Relaxed structures from a DFT study of the aqueous equilibrium [Co(C6H6O7)(H2O)3]⁺ ⇌ [Co(C6H5O7)(H2O)3] + H⁺; ligand, in any protonation state: citrate

They can include metastable forms and fragments. Learned potentials proposed many of the starting structures.

A dissolved species (6 C, 1 Co, 12 H and 10 O atoms, charge +1, singlet), relaxed in B3LYP-D4 in a continuum of water:
29
pbc="F F F"
Co -0.416 -1.333 0.187
O 0.589 0.157 0.574
C 0.18 1.194 -0.303
C 0.852 1.006 -1.673
C 0.699 -0.377 -2.228
O 0.237 -1.353 -1.61
O 1.118 -0.524 -3.453
C 0.577 2.551 0.295
C 0.077 2.796 1.708
O -0.199 3.908 2.127
O -0.005 1.734 2.501
C -1.355 1.067 -0.472
O -1.784 -0.149 -0.279
O -2.085 2 -0.779
H 1.938 1.174 -1.567
H 0.488 1.727 -2.42
H 0.234 3.369 -0.351
H 1.678 2.598 0.339
O -1.123 -1.435 1.982
O -1.541 -2.889 -0.28
O 1.06 -2.521 0.677
H 1.023 -1.452 -3.753
H 0.239 0.915 1.966
H -0.437 -1.312 2.664
H -1.777 -0.728 2.137
H -1.098 -3.519 -0.876
H -1.817 -3.408 0.496
H 1.812 -2.015 1.035
H 0.838 -3.184 1.355

A dissolved species (6 C, 1 Co, 14 H and 11 O atoms, charge +1, singlet), relaxed in B3LYP-D4 in a continuum of water:
32
pbc="F F F"
Co -1.596 -0.073 0.229
O 0.09 -0.735 -0.077
C 1.139 -0.012 -0.63
C 0.994 1.531 -0.539
C -0.309 2.099 -1.066
O -1.419 1.499 -0.759
O -0.321 3.132 -1.744
C 2.437 -0.457 0.076
C 2.465 -0.29 1.576
O 1.563 0.098 2.304
O 3.648 -0.643 2.072
C 1.31 -0.341 -2.137
O 0.192 -0.797 -2.71
O 2.341 -0.178 -2.756
H 1.067 1.834 0.515
H 1.827 2.009 -1.069
H 2.604 -1.53 -0.117
H 3.311 0.069 -0.334
O -1.952 -1.759 1.171
O -2.232 -0.905 -1.402
O -3.436 0.497 0.705
O -0.981 0.784 1.84
H 3.643 -0.548 3.045
H 0.338 -0.954 -3.663
H -1.107 -2.224 1.309
H -2.346 -1.651 2.054
H -1.444 -0.965 -1.993
H -2.503 -1.824 -1.23
H -4.127 -0.083 0.34
H -3.617 1.379 0.334
H -0.05 0.483 2.043
H -1.526 0.554 2.612

A dissolved species (6 C, 1 Co, 16 H and 12 O atoms, charge +1, singlet), relaxed in B3LYP-D4 in a continuum of water:
35
pbc="F F F"
Co 1.495 1.694 0.683
O -0.742 -2.508 0.575
C -1.083 -1.711 -0.55
C 0.141 -1.566 -1.483
C 1.109 -0.449 -1.147
O 1.069 -0.031 0.076
O 1.856 0.025 -2.022
C -2.208 -2.407 -1.351
C -3.427 -2.683 -0.507
O -3.676 -3.984 -0.341
O -4.127 -1.814 -0.016
C -1.535 -0.311 -0.042
O -1.649 -0.171 1.206
O -1.684 0.6 -0.897
H 0.695 -2.518 -1.472
H -0.176 -1.396 -2.521
H -2.519 -1.753 -2.18
H -1.817 -3.343 -1.77
O 1.862 3.49 1.342
O 2.807 1.957 -0.676
O 0.076 2.463 -0.357
O 0.201 1.465 2.096
O 2.849 0.897 1.811
H 1.29 3.726 2.094
H 2.575 1.26 -1.386
H -0.566 0.874 1.803
H 3.16 1.468 2.537
H -0.674 1.815 -0.577
H -0.985 -1.974 1.356
H 3.645 0.661 1.3
H 2.764 2.836 -1.093
H -4.477 -4.097 0.207
H 0.38 2.823 -1.209
H 2.778 3.638 1.64
H 0.592 1.023 2.87

A dissolved species (6 C, 1 Co, 12 H and 10 O atoms, charge +1, singlet), relaxed in B3LYP-D4 in a continuum of water:
29
pbc="F F F"
Co -1.109 -0.441 -1.004
O 0.351 0.602 -0.399
C 0.422 0.429 1.05
C -0.626 1.358 1.658
C -2.041 1.265 1.1
O -2.289 0.583 0.021
O -2.945 1.879 1.67
C 1.826 0.782 1.54
C 2.917 0.08 0.771
O 2.791 -0.25 -0.404
O 4.025 -0.11 1.458
C 0.047 -1.047 1.332
O 0.411 -1.634 2.34
O -0.713 -1.578 0.419
H -0.674 1.196 2.744
H -0.301 2.399 1.501
H 1.994 1.864 1.406
H 1.907 0.566 2.613
O -2.621 -1.553 -1.493
O -1.499 0.716 -2.525
O 0.096 -1.458 -2.155
H 1.223 0.262 -0.765
H 4.713 -0.514 0.893
H -2.894 -1.432 -2.42
H -2.433 -2.504 -1.39
H -1.971 1.518 -2.236
H -0.703 1.027 -2.993
H -0.3 -1.72 -3.005
H 0.392 -2.283 -1.729

A dissolved species (6 C, 1 Co, 14 H and 11 O atoms, charge +1, singlet), relaxed in B3LYP-D4 in a continuum of water:
32
pbc="F F F"
Co 0.252 1.035 1.215
O -0.084 0.369 -0.464
C -0.099 -1.034 -0.512
C -1.574 -1.579 -0.532
C -2.448 -0.651 -1.334
O -3.079 0.252 -0.563
O -2.577 -0.673 -2.542
C 0.634 -1.522 -1.767
C 2.097 -1.183 -1.86
O 2.751 -0.527 -1.06
O 2.654 -1.703 -2.948
C 0.531 -1.593 0.781
O 0.844 -2.772 0.916
O 0.651 -0.713 1.732
H -1.602 -2.58 -0.98
H -1.964 -1.634 0.491
H 0.548 -2.615 -1.859
H 0.142 -1.101 -2.659
O 2.079 1.331 0.701
O -1.604 0.824 1.742
O -0.154 2.875 0.662
O 0.702 1.717 3.02
H -3.593 0.874 -1.114
H 3.602 -1.468 -2.985
H 2.681 1.229 1.458
H 2.344 0.638 0.032
H -1.923 1.569 2.281
H -2.206 0.767 0.963
H 0.589 3.261 0.165
H -0.919 2.912 0.06
H 0.427 1.116 3.735
H 0.298 2.578 3.226

A dissolved species (6 C, 1 Co, 12 H and 10 O atoms, charge +1, singlet), relaxed in B3LYP-D4 in a continuum of water:
29
pbc="F F F"
Co 1.497 0.332 -0.011
O -0.082 -0.128 -0.823
C -1.143 0.328 -0.008
C -1.36 -0.652 1.164
C -0.1 -1.001 1.895
O 1.051 -0.689 1.54
O -0.274 -1.704 2.978
C -2.412 0.47 -0.862
C -2.767 -0.74 -1.71
O -1.76 -1.458 -2.196
O -3.919 -1.029 -1.988
C -0.713 1.696 0.57
O 0.583 1.82 0.648
O -1.497 2.558 0.946
H -2.095 -0.275 1.891
H -1.758 -1.609 0.781
H -2.264 1.301 -1.571
H -3.275 0.72 -0.232
O 3.169 0.947 0.834
O 2.457 -1.236 -0.687
O 2.013 1.284 -1.61
H 0.582 -1.926 3.401
H -0.895 -1.102 -1.833
H 3.008 1.469 1.64
H 3.752 0.216 1.106
H 2.71 -1.135 -1.622
H 1.913 -2.043 -0.647
H 2.357 2.177 -1.425
H 1.224 1.409 -2.169

A dissolved species (6 C, 1 Co, 16 H and 12 O atoms, charge +1, singlet), relaxed in B3LYP-D4 in a continuum of water:
35
pbc="F F F"
Co 1.572 1.541 -0.022
O -1.571 -3.346 0.506
C -1.109 -2.034 0.159
C 0.058 -2.182 -0.855
C 0.675 -0.854 -1.234
O 1.351 -0.306 -0.276
O 0.496 -0.338 -2.35
C -2.275 -1.239 -0.454
C -3.47 -1.048 0.457
O -3.79 -2.069 1.252
O -4.151 -0.038 0.462
C -0.579 -1.405 1.491
O 0.011 -2.146 2.288
O -0.771 -0.152 1.666
H 0.827 -2.815 -0.39
H -0.325 -2.676 -1.758
H -1.96 -0.253 -0.811
H -2.635 -1.799 -1.335
O 1.811 3.419 0.414
O 1.653 1.891 -1.894
O -0.321 1.793 0.056
O 1.541 1.127 1.864
O 3.489 1.293 -0.026
H 0.981 3.924 0.334
H 1.179 1.09 -2.309
H 1.493 1.93 2.413
H 3.925 1.644 0.773
H -0.705 1.022 0.6
H -1.747 -3.848 -0.308
H 3.918 1.732 -0.783
H 1.159 2.69 -2.15
H -3.138 -2.807 1.133
H -0.758 1.781 -0.814
H 2.463 3.876 -0.148
H 0.703 0.603 2.049

A dissolved species (6 C, 1 Co, 14 H and 11 O atoms, charge +1, singlet), relaxed in B3LYP-D4 in a continuum of water:
32
pbc="F F F"
Co 0.227 0.974 1.254
O -0.092 0.314 -0.431
C -0.066 -1.089 -0.499
C -1.523 -1.675 -0.548
C -2.416 -0.755 -1.337
O -3.08 0.111 -0.552
O -2.533 -0.752 -2.546
C 0.698 -1.533 -1.751
C 2.149 -1.14 -1.812
O 2.787 -0.569 -0.937
O 2.717 -1.513 -2.953
C 0.566 -1.647 0.793
O 0.892 -2.824 0.921
O 0.672 -0.772 1.75
H -1.517 -2.666 -1.019
H -1.922 -1.765 0.47
H 0.661 -2.63 -1.852
H 0.201 -1.128 -2.646
O 2.082 1.268 0.836
O -1.626 0.706 1.773
O -0.161 2.79 0.622
O 0.583 1.639 3.09
H -3.607 0.73 -1.094
H 3.66 -1.256 -2.957
H 2.373 0.594 0.16
H 2.199 2.139 0.417
H -1.974 1.438 2.311
H -2.217 0.639 0.989
H -0.64 2.759 -0.225
H -0.718 3.318 1.222
H 0.1 2.446 3.338
H 1.525 1.849 3.215

A dissolved species (6 C, 1 Co, 12 H and 10 O atoms, charge +1, quintet), relaxed in B3LYP-D4 in a continuum of water:
29
pbc="F F F"
Co 1.515 -0.311 1.172
O 0.246 0.634 -0.3
C -0.88 -0.225 -0.59
C -1.96 -0.057 0.485
C -1.479 -0.202 1.906
O -0.298 -0.254 2.252
O -2.388 -0.241 2.855
C -1.449 0.122 -1.97
C -0.492 -0.024 -3.14
O 0.784 0.318 -2.948
O -0.855 -0.4 -4.238
C -0.308 -1.671 -0.555
O 0.806 -1.808 0.07
O -0.932 -2.58 -1.097
H -2.398 0.954 0.405
H -2.781 -0.769 0.31
H -2.333 -0.492 -2.174
H -1.774 1.176 -1.951
O 1.896 1.639 1.769
O 3.073 -0.166 -0.19
O 2.386 -1.154 2.48
H 1.103 2.145 2.015
H 2.9 -0.655 -1.013
H 2.298 -0.853 3.403
H -3.301 -0.21 2.51
H 3.335 0.729 -0.464
H 2.384 2.199 1.141
H -0.039 1.549 -0.12
H 0.944 0.604 -2.021

A dissolved species (6 C, 1 Co, 14 H and 11 O atoms, charge +1, quintet), relaxed in B3LYP-D4 in a continuum of water:
32
pbc="F F F"
Co 1.394 -0.889 -1.005
O 0.467 0.172 0.579
C -0.852 0.682 0.389
C -1.901 -0.294 0.995
C -1.775 -0.465 2.471
O -2.479 0.134 3.328
O -0.934 -1.219 3.032
C -0.895 2.107 0.987
C -2.231 2.821 1.156
O -3.1 2.772 0.168
O -2.473 3.467 2.167
C -1.071 0.673 -1.154
O -0.265 0.004 -1.855
O -2.05 1.306 -1.609
H -2.916 0.066 0.776
H -1.765 -1.281 0.53
H -0.261 2.759 0.363
H -0.434 2.072 1.984
O 2.176 -1.655 -2.805
O 0.221 -2.646 -0.718
O 2.851 -1.797 0.221
O 2.627 0.82 -1.264
H 0.608 -3.476 -1.042
H 3.244 -2.628 -0.093
H 2.447 1.536 -0.633
H 3.116 -1.901 -2.813
H -0.667 -2.602 -1.107
H 0.781 0.234 1.495
H 3.587 0.681 -1.238
H 3.598 -1.238 0.491
H -2.75 2.196 -0.605
H 1.703 -2.41 -3.19

A dissolved species (6 C, 1 Co, 16 H and 12 O atoms, charge +1, quintet), relaxed in B3LYP-D4 in a continuum of water:
35
pbc="F F F"
Co -1.95 -1.222 0.771
O -0.127 1.746 -0.667
C 1.1 1.02 -0.732
C 1.574 0.867 -2.204
C 1.908 2.161 -2.864
O 1.058 2.967 -3.331
O 3.077 2.609 -3.022
C 2.123 1.735 0.183
C 3.581 1.296 0.164
O 4.491 2.093 -0.016
O 3.841 0.023 0.397
C 0.722 -0.408 -0.233
O -0.403 -0.844 -0.591
O 1.524 -1.031 0.507
H 2.463 0.219 -2.247
H 0.762 0.398 -2.779
H 1.766 1.643 1.221
H 2.117 2.804 -0.072
O -2.292 -3.222 0.116
O -3.287 -0.657 -0.78
O -0.516 -1.847 2.223
O -1.745 0.8 1.377
O -3.512 -1.504 2.167
H -1.994 -3.403 -0.79
H -0.6 -2.769 2.514
H -4.001 -2.34 2.09
H -1.336 0.942 2.245
H -3.155 0.243 -1.121
H 0.031 2.697 -0.784
H -4.231 -0.714 -0.56
H -1.19 1.296 0.729
H -3.264 -1.432 3.103
H 0.372 -1.772 1.809
H -1.876 -3.906 0.666
H 2.97 -0.489 0.511

A dissolved species (6 C, 1 Co, 12 H and 10 O atoms, charge +1, quintet), relaxed in B3LYP-D4 in a continuum of water:
29
pbc="F F F"
Co 1.547 -1.096 -0.432
O 0.104 -0.444 0.884
C -0.181 0.958 0.722
C -1.151 1.18 -0.453
C -0.751 0.537 -1.753
O 0.145 -0.296 -1.895
O -1.486 0.928 -2.77
C -0.726 1.547 2.027
C -2.053 1.006 2.513
O -2.873 1.67 3.114
O -2.225 -0.297 2.258
C 1.194 1.602 0.378
O 2.048 0.802 -0.165
O 1.387 2.797 0.58
H -2.143 0.765 -0.207
H -1.298 2.257 -0.622
H -0.825 2.634 1.926
H 0.005 1.354 2.83
O 0.512 -2.85 -0.978
O 2.638 -1.993 0.659
O 2.729 -1.293 -2.145
H 2.788 -2.946 0.527
H -0.1 -2.723 -1.723
H 2.248 -1.067 -2.96
H -0.712 -0.946 1.075
H 3.516 -0.721 -2.141
H -0.028 -3.222 -0.259
H -3.089 -0.604 2.596
H -1.219 0.461 -3.588

A dissolved species (6 C, 1 Co, 12 H and 10 O atoms, charge +1, quintet), relaxed in B3LYP-D4 in a continuum of water:
29
pbc="F F F"
Co 1.544 -1.097 -0.436
O 0.108 -0.443 0.884
C -0.179 0.958 0.721
C -1.159 1.176 -0.448
C -0.764 0.534 -1.75
O 0.134 -0.295 -1.897
O -1.507 0.922 -2.762
C -0.716 1.55 2.029
C -2.037 1.007 2.527
O -2.856 1.672 3.128
O -2.206 -0.297 2.281
C 1.191 1.602 0.365
O 2.044 0.802 -0.179
O 1.383 2.8 0.558
H -2.148 0.756 -0.194
H -1.311 2.252 -0.616
H -0.817 2.637 1.926
H 0.022 1.36 2.826
O 0.506 -2.85 -0.959
O 2.653 -1.976 0.655
O 2.709 -1.308 -2.158
H 2.804 -2.929 0.529
H -0.023 -2.765 -1.771
H 2.234 -1.045 -2.966
H -0.705 -0.946 1.085
H 3.519 -0.77 -2.146
H -0.113 -3.157 -0.275
H -3.066 -0.606 2.627
H -1.243 0.457 -3.582

A dissolved species with 12 outer waters (6 C, 1 Co, 36 H and 22 O atoms, charge +1, singlet), relaxed in B3LYP-D4 in a continuum of water:
65
pbc="F F F"
Co -0.372 -0.5 -0.876
O 0.81 0.852 -0.374
C 0.475 2.016 -1.112
C 1.057 1.924 -2.529
C 0.809 0.613 -3.219
O 0.229 -0.364 -2.698
O 1.268 0.538 -4.423
C 1.043 3.253 -0.4
C 0.63 3.376 1.05
O 0.423 4.45 1.599
O 0.535 2.244 1.73
C -1.071 2.058 -1.188
O -1.619 0.888 -1.145
O -1.709 3.109 -1.278
H 2.152 2.038 -2.474
H 0.688 2.733 -3.178
H 0.764 4.169 -0.932
H 2.143 3.176 -0.409
O -1.003 -0.752 0.898
O -1.694 -1.861 -1.367
O 0.947 -1.916 -0.637
H 1.223 -0.429 -4.829
H 0.654 1.466 1.087
H -0.33 -0.782 1.637
H -1.725 -0.126 1.195
H -1.571 -2.273 -2.275
H -1.576 -2.607 -0.735
H 1.773 -1.574 -0.175
H 0.541 -2.669 -0.124
O -1.951 4.383 3.114
H -1.883 3.641 3.737
H -1.058 4.442 2.714
O -0.637 -3.763 0.399
H -0.715 -3.702 1.389
H -0.508 -4.7 0.191
O 0.418 -0.924 3.11
H 1.384 -0.737 3.144
H -0.033 -0.176 3.571
O -0.799 -3.381 3.068
H -0.308 -2.533 3.187
H -0.333 -4.028 3.619
O -3.397 3.21 1.042
H -2.887 3.703 1.729
H -2.872 3.284 0.22
O 1.349 -1.789 -5.382
H 1.415 -2.373 -4.585
H 0.528 -2.055 -5.827
O 1.364 -3.259 -3.089
H 1.887 -4.059 -2.933
H 1.331 -2.775 -2.234
O -2.909 0.741 1.963
H -3.147 1.633 1.582
H -3.745 0.268 2.09
O 3.011 -0.592 0.285
H 3.106 -0.535 1.261
H 2.432 0.165 0.041
O -1.327 -3.089 -3.682
H -0.381 -3.33 -3.545
H -1.81 -3.929 -3.689
O -1.02 1.302 3.946
H -1.786 1.082 3.368
H -0.452 1.832 3.356
O 3.136 -0.416 3.072
H 3.401 0.455 3.407
H 3.704 -1.05 3.538

A dissolved species with 12 outer waters (6 C, 1 Co, 36 H and 22 O atoms, charge +1, singlet), relaxed in B3LYP-D4 in a continuum of water:
65
pbc="F F F"
Co -0.924 0.137 0.423
O 0.384 1.4 0.979
C 0.66 1.177 2.377
C -0.457 1.903 3.141
C -1.894 1.626 2.71
O -2.154 0.952 1.63
O -2.809 2.085 3.402
C 2.016 1.736 2.78
C 3.23 1.021 2.232
O 3.191 0.015 1.536
O 4.356 1.604 2.587
C 0.51 -0.337 2.643
O 1.014 -0.892 3.618
O -0.258 -0.942 1.8
H -0.381 1.686 4.216
H -0.306 2.988 3.021
H 2.075 2.795 2.485
H 2.095 1.723 3.878
O -2.241 -1.207 0.06
O -1.515 1.35 -0.961
O 0.315 -0.643 -0.816
H 1.185 1.522 0.337
H 5.161 1.109 2.219
H -2.587 -1.238 -0.87
H -1.869 -2.131 0.25
H -2.438 1.26 -1.321
H -0.877 1.422 -1.725
H -0.079 -1.045 -1.64
H 0.938 -1.309 -0.416
O -3.272 -1.283 -2.454
H -3.703 -0.395 -2.397
H -3.978 -1.929 -2.604
O -4.062 1.182 -1.791
H -4.448 1.946 -2.247
H -4.466 1.147 -0.88
O -4.792 0.998 0.774
H -5.207 0.152 1.003
H -3.879 0.944 1.144
O 2.156 1.89 -0.76
H 2.834 1.199 -0.822
H 1.608 1.801 -1.579
O -1.345 -3.631 0.502
H -0.629 -3.662 1.177
H -0.905 -3.893 -0.344
O -0.681 -1.736 -3.018
H -0.36 -1.395 -3.867
H -1.651 -1.55 -2.983
O 0.36 1.639 -2.837
H 0.239 2.387 -3.477
H 0.451 0.836 -3.373
O 0.882 -3.727 2.263
H 1.42 -3.292 1.564
H 0.767 -3.016 2.918
O 0.013 3.777 -4.473
H -0.864 3.8 -4.887
H 0.635 3.826 -5.217
O 6.501 0.366 1.718
H 7.104 0.959 1.241
H 6.283 -0.332 1.078
O 2.156 -2.222 0.296
H 2.596 -1.485 0.77
H 2.822 -2.588 -0.305
O -0.11 -4.192 -1.897
H -0.512 -4.913 -2.404
H -0.306 -3.374 -2.409
